At the LAK on r2SCAN geometries level, an O atom (bonded to 1 In and 2 Ga; 2.98 Å from the defect) at an O vacancy (charge 0; the missing O was bonded to 3 In and 1 Ga; nearest metals Ga at 1.8 Å, In at 1.8 Å, In at 2.2 Å, In at 2.5 Å and Ga at 3.3 Å) in amorphous indium gallium oxide with an atomic In:Ga ratio of 1:1 (remark: such values missed their lab check; a learned potential made the glass) shows a quadrupole coupling C_Q of ¹⁷O of 5.49 MHz.

At the optB86b-vdW level, a bilayer of GaSe-type Ga2SSe (Se-Ga-Ga-S from the bottom) on H-MoTe2 in AbA CbbC stacking (registry given bottom first, anions in caps, strained to a shared lattice constant a) (remark: not checked against measurements) shows an electrostatic potential step (vacuum above minus below) of -204.3 mV, an interlayer shear mode of rigid layers of 11.9 cm-1 and an interlayer breathing mode of rigid layers of 23.8 cm-1.

At the DFT (LDA) level, vacancy-compensated Gd-doped Hf$_{0.5}$Zr$_{0.5}$O$_{2}$ (monoclinic, P21/c) with 6.25% Gd on cation sites and 1.56% vacancies on O sites (lattice-matched to the polar phase's (001) plane under +2% biaxial strain, own minimum-energy orientation, cation disorder from a single Hf$_{15}$Zr$_{15}$Gd$_{2}$O$_{63}$ SQS) (remark: not checked against measurements) shows a mean static permittivity (at fixed strain) of 18.1, a static permittivity normal to the film (at fixed strain, with its long axis in the film's plane and its twofold axis in the film's plane) of 20.4, a mean optical permittivity of 5.04, a lowest principal static permittivity (at fixed strain) of 15.6, a middle principal static permittivity (at fixed strain) of 18.3 and a highest principal static permittivity (at fixed strain) of 20.4.

At the ωB97M-V//r2SCAN+rVV10 level, TiBr$_{4}$ on clean Ge(100)-p(2×2) with buckled dimers (molecular adsorption, coverage 0.78 nm⁻²) (remark: the same calculation in r2SCAN+rVV10 missed its lab check) shows an adsorption energy (negative if bound) of -1.72 eV.

At the r2SCAN+rVV10 level, antipolar orthorhombic (Pbca) Hf$_{0.5}$Zr$_{0.5}$O$_{2}$ doped with 6.25 cat.% Si (lattice-matched to the polar phase's (111) plane under +2% biaxial strain, own minimum-energy orientation, cation disorder from a single Hf$_{15}$Zr$_{15}$Si$_{2}$O$_{64}$ SQS) (remark: not checked against measurements) shows a shortest edge of the pseudocubic cell of 5.063 Å, a middle edge of the pseudocubic cell of 5.097 Å and a longest edge of the pseudocubic cell of 5.258 Å.

At the scalar-relativistic r2SCAN level, a pair of neutral Tc and Ru atoms in vacuum (lowest state identified, atoms colliding head-on, vs. initial relative kinetic energy) (remark: not checked against measurements) shows a distance of closest approach (at 1000 eV) of 0.683 Å and a distance of closest approach (at 3000 eV) of 0.4843 Å.

According to LAK on r2SCAN geometries, an O atom (bonded to 2 In and 2 Zn; 2.48 Å from the defect) at interstitial H (charge -1; as H on metal; nearest metals Zn at 1.7 Å, In at 1.9 Å, In at 2.6 Å, Zn at 2.7 Å and In at 3.0 Å) in amorphous oxide with a metal composition of In:Ga:Zn = 2:1:1 (remark: such values missed their lab check; a learned potential made the glass; usually not the lowest form at this charge) has a quadrupole coupling C_Q of ¹⁷O of 2.17 MHz.

At the LAK on r2SCAN geometries level, SiGe (space group F-43m) doped with 7.3×10²⁰ cm⁻³ Al occupying 3.12% of the Si sublattice (ordered alloy, neutral dopants in a periodic supercell, undoped r2SCAN lattice parameters, without SOC) (remark: not checked against measurements) shows a dopant scattering potential for holes (rms matrix element times cell volume, between states 0.57 Å⁻¹ apart and 0.34 eV from the band edge) of 70 eV Å³.

At the r2SCAN+rVV10 level, a rearranged surface-fluorinated m-ZrO$_{2}$($\bar{1}$11) slab bearing F, with HF adsorbed at an areal density of 0.8 nm⁻² (1.33 nm² surface cell) (remark: a rebuilt layer, which a real surface needn't reach; from a provisional projection) shows a mean H-O ICOHP (added H bonded to 1 O) of -9.49 eV and a mean H-O bond order ICOBI (added H bonded to 1 O) of 0.72.

At the PBEsol ΔSCF on HSE06 geometries level, a Hf atom (bonded to 6 O at 1.97 to 2.30 Å; 2.1 Å from the defect's centre; 4.0 Å into the orthorhombic Hf0.5Zr0.5O2 from the interface) at an O vacancy (charge 0; 5.7 Å into the orthorhombic Hf0.5Zr0.5O2 from the interface) in a stack of Hf$_{0.5}$Zr$_{0.5}$O$_{2}$ (orthorhombic, (100) orientation) on SiO$_{2}$ (amorphous) (remark: atoms' shifts narrowly missed their lab check; one small model of the interface; the alloy is an ordered stand-in; the frozen core made Hf's shifts 21% too large in test molecules) shows a core-level Hf 4f binding-energy shift (relative to the mean line inside the orthorhombic Hf0.5Zr0.5O2 without the defect) of -0.65 eV, an initial-state part of the Hf 4f shift (relative to the mean line inside the orthorhombic Hf0.5Zr0.5O2 without the defect) of -0.35 eV and a final-state (screening) part of the Hf 4f shift (relative to the mean line inside the orthorhombic Hf0.5Zr0.5O2 without the defect) of -0.30 eV.

At the HISS level, missing O atom near the interface of amorphous HfO$_{2}$ with amorphous In$_{2}$O$_{3}$ (within non-crystalline HfO$_{2}$, 5.4 Å from interface no. 1) (remark: one site in one model; one charge is only metastable; the same calculation in HSE06 missed its lab check) shows a transition level above valence band of amorphous In2O3 (+1/0) of 3.48 eV.

According to transition-state theory on HSE06-D3(BJ)//r2SCAN+rVV10, the etch step (*N)3SiF + HF(g) + NH3(g) → (*N)2SiF2 + *NH + NH3(g) (HF breaking the Si-N back bond, with NH3 as the proton's relay) on a-Si$_{3}$N$_{4}$ with 4.3 NH$_{2}$/nm² and 4.3 NH/nm² (at the silicon atom that originally has one 1.61 Å Si-F bond and 1.74, 1.74 and 1.75 Å Si-N bonds, losing the 1.74 Å bond, 1.16 nm² per cell) (remark: r2SCAN+rVV10 missed its lab check on barriers; a higher saddle may lie on the way; its edge-sharing tetrahedra may be unusually reactive; one patch of a glass that a learned potential made; one site of one small amorphous model; the surface is metastable, as it has a lower form) has a log10 of the rate constant of crossing the barrier in s⁻¹ (from the adsorbed state, 25 °C) of -26.6, a log10 of the rate constant of crossing the barrier in s⁻¹ (from the adsorbed state, 250 °C) of -10.0 and a log10 of the rate constant of crossing the barrier in s⁻¹ (from the adsorbed state, 600 °C) of -1.2.